First-principles data

We ran r2SCAN+rVV10 on the etch step *In + *OH + HF(g) + NH3(g) → *In-F + H2O(g) + NH3(g) (HF turning OH into H2O, with NH3 as the proton's relay, with its F going to In) on a-InGaZnO4 with 6.9 OH/nm² (cell area 1.16 nm²) (remark: one patch of a glass that a learned potential made; the saddle covers only a later part of the step; the surface is metastable, as it has a lower form) and found that its Bader charge of the reacting In atom at the transition state is 2.01 e, its Bader charge of the reacting Zn atom at the transition state is 1.35 e, its Bader charge of the reacting O atom at the transition state is -1.28 e, its Bader charge of the reacting F atom at the transition state is -0.80 e and its Bader charge of the reacting N atom at the transition state is -1.17 e. When the band of the bend of GeH bonded to Ge and two Si (2 modes per cell) at the reacting site before the step Cl* + H* → HCl(g) (at two bonded surface atoms (Ge-Cl and Ge-H)) on otherwise H-covered Si(110) (1.3 nm² cell) is calculated with rev-vdW-DF2, the harmonic wavenumber (intensity-weighted mean) is 549 cm-1. We ran transition-state theory on HSE06-D3(BJ)//r2SCAN+rVV10 on the reaction O-H* + HfCp2Me2 → O-Hf(C5H5)2Me* + CH4 (HfCp2Me2 = bis(cyclopentadienyl)dimethylhafnium) at a full inhibitor layer of acetic acid (bound by AcOH + OH* → C2H3O2* + H2O; 3.4 per nm²), less one molecule per cell, on a-SiO2 (4.1 OH/nm²) (10 Pa gas pressure, 1.45 nm² cell) (remark: not checked against measurements; one patch of a glass that a learned potential made; the slab has a lower form; with estimated vibrations) and found that its Arrhenius activation energy of the reaction from the adsorbed state (250 °C) is 0.69 eV, its log10 of the rate constant of the reaction from the adsorbed state in s⁻¹ (250 °C) is 5.5, its log10 of the reverse rate constant in s⁻¹ (250 °C) is -7.8 and its log10 of the reaction probability per collision (250 °C) is -5.2. We ran r2SCAN+rVV10//rev-vdW-DF2 on atomic H adsorbed on Mo(110) precovered with 7.1 NH per nm² (1.12 nm² cell) (remark: the same calculation in rev-vdW-DF2 missed its lab check on clean surfaces; the layer has a lower arrangement that the search missed; the search may have missed a lower arrangement of the layer) and found that its formation energy (against H2(g)) is -0.66 eV and its change in adsorption energy from the clean surface (positive if weaker) is 0.16 eV. We ran B3LYP-D4/C-PCM on the fourth transition state in the aqueous cleavage of the Si-N bond of Si(NH2)3-NHSi(CH3)3 (a cluster model of SiCN) by H3PO4 (3 further explicit waters, etchant at 1 mol/L, associative path; at this point: H transfer) and found that its Si-N distance (bond to the leaving group) is 1.793 Å and its magnitude of the imaginary frequency is 928 cm-1. We ran ωB97M-V//ωB97X-D3(BJ) on the gas-phase unimolecular decomposition of the GeCl2(NH2) cation to the GeCl2 cation and neutral NH2 (remark: not checked against measurements) and found that its dissociation energy at 0 K is 4.03 eV. We ran CCSD(T)//ωB97X-D3(BJ) on gaseous CrOF3 (name: trifluorooxochromium) (remark: not checked against measurements; a large triples correction) and found that its vertical ionization energy is 11.28 eV, its adiabatic ionization energy is 11.01 eV, its vertical electron affinity is 3.08 eV and its adiabatic electron affinity is 3.80 eV. When an O atom (bonded to 4 In at 2.16 to 2.34 Å) in a-InZnO (In:Zn = 5:1) (pristine structure from quench run 1) is calculated with HSE06 on r2SCAN geometries (remark: such values missed their lab check; a learned potential made the glass), the quadrupole coupling C_Q of ¹⁷O is 1.07 MHz.